amorphous In-Ga-Zn oxide (In:Ga:Zn = 4:2:3), In atom (neighbours O at 2.06, 2.06 and 2.11 Å; H at 1.73 Å; nearest metal Zn at 3.17 Å; 1.73 Å from the defect) at an O vacancy holding two H (charge 0; as two H on metals; the missing O was bonded to 4 In; nearest metals In at 2.1 Å, In at 2.2 Å, In at 2.6 Å, In at 2.6 Å and In at 3.3 Å) by r2SCAN ΔSCF (remark: not checked against measurements; a learned potential made the glass) → In 3d core-level binding energy shift relative to the In average in the defect-free film 0.01 eV
amorphous indium gallium zinc oxide with an atomic ratio of In:Ga:Zn = 1:3:2, In atom (with a share of the trapped electrons; neighbours O at 2.09, 2.17, 2.25 and 2.40 Å; nearest metal Zn at 2.67 Å; 3.27 Å from the defect) at interstitial H (charge -1; as a hydroxyl; nearest metals Ga at 2.4 Å, Zn at 2.6 Å, In at 2.9 Å, Zn at 3.0 Å and Zn at 3.0 Å) by HSE06 ΔSCF on r2SCAN geometries (remark: not checked against measurements; a learned potential made the glass; metals trap two of the electrons, and in HSE06 such forms are almost never as stable as charge +1; includes a lasting rearrangement of the glass; without the cell's charged background, about 0.2 eV higher per unit of positive charge) → In 3d core-level binding energy shift relative to the In average in the defect-free film -0.69 eV
non-crystalline In-Ga oxide of metal composition In:Ga = 1:5, In atom (with a share of the trapped electrons; neighbours O at 2.09, 2.12 and 2.19 Å; nearest metal Ga at 2.48 Å; 2.64 Å from the defect) at interstitial H (charge -1; as a hydroxyl; nearest metals Ga at 2.3 Å, Ga at 2.4 Å, In at 2.6 Å, Ga at 2.8 Å and Ga at 3.0 Å) by HSE06 ΔSCF on r2SCAN geometries (remark: not checked against measurements; a learned potential made the glass; metals trap two of the electrons, and in HSE06 such forms are almost never as stable as charge +1; without the cell's charged background, about 0.2 eV higher per unit of positive charge) → In 3d core-level binding energy shift relative to the In average in the defect-free film -0.28 eV
a-InGaZnO4 (low density, 4.75 g/cc), In atom (neighbours O at 2.04, 2.16, 2.16 and 2.24 Å; H at 1.82 Å; nearest metal In at 3.04 Å; 1.66 Å from the defect) at an O vacancy holding one H (charge +1; as H on metal; the missing O was bonded to 2 In and 1 Zn; nearest metals In at 1.7 Å, In at 2.4 Å, Ga at 3.1 Å, Zn at 3.3 Å and In at 3.6 Å) by HSE06 ΔSCF on r2SCAN geometries (remark: not checked against measurements; a learned potential made the glass; without the cell's charged background, about 0.2 eV higher per unit of positive charge) → In 3d core-level binding energy shift relative to the In average in the defect-free film 0.14 eV
non-crystalline SiO2 layer over a non-crystalline InGaZnO4 underlayer, In atom (bonded to 4 O at 2.09 to 2.15 Å and 1 F at 2.10 Å; bonded to the added F; 0.8 Å into the amorphous InGaZnO4 from the interface) at an O vacancy with added 2 F (charge 0; 1.3 Å into the amorphous InGaZnO4 from the interface) in a stack by r2SCAN ΔSCF on HSE06 geometries (remark: atoms' shifts narrowly missed their lab check; one small model of the interface) → In 3d core-level shift with respect to the mean binding energy in the interior of a-InGaZnO4 without the defect 1.29 eV
amorphous indium gallium zinc oxide with an atomic ratio of In:Ga:Zn = 1:2:1, In atom (neighbours O at 2.13, 2.14, 2.18, 2.21, 2.21 and 2.46 Å; nearest metal Zn at 3.22 Å; 2.63 Å from the defect) at interstitial H (charge +1; as a hydroxyl; nearest metals Zn at 2.4 Å, In at 2.6 Å, In at 2.6 Å, Ga at 2.9 Å and Ga at 3.0 Å) by r2SCAN ΔSCF (remark: not checked against measurements; a learned potential made the glass; without the cell's charged background, about 0.2 eV higher per unit of positive charge) → In 3d core-level binding energy shift relative to the In average in the defect-free film 0.33 eV
non-crystalline In-Zn oxide of metal composition In:Zn = 1:3, In atom (neighbours O at 2.13, 2.14, 2.16, 2.21, 2.22 and 2.38 Å; nearest metal Zn at 3.02 Å), defect-free, melt-quenched sample 2 by HSE06 ΔSCF on r2SCAN geometries (remark: not checked against measurements; a learned potential made the glass) → In 3d core-level binding energy shift relative to the In average in the defect-free film -0.19 eV
amorphous In-Ga-Zn oxide (In:Ga:Zn = 4:1:1), In atom (with a share of the trapped electrons; neighbours O at 2.10, 2.17, 2.24 and 2.29 Å; nearest metal In at 2.92 Å; 1.67 Å from the defect) at an O vacancy holding one H (charge -1; as H on metal; the missing O was bonded to 3 In and 1 Ga; nearest metals In at 1.6 Å, In at 1.7 Å, In at 2.5 Å, In at 3.3 Å and In at 3.4 Å) by LAK ΔSCF on r2SCAN geometries (remark: not checked against measurements; a learned potential made the glass; it may ionize in a larger cell; metals trap two of the electrons, and in HSE06 such forms are almost never as stable as charge +1; without the cell's charged background, about 0.2 eV higher per unit of positive charge) → In 3d core-level binding energy shift relative to the In average in the defect-free film -0.61 eV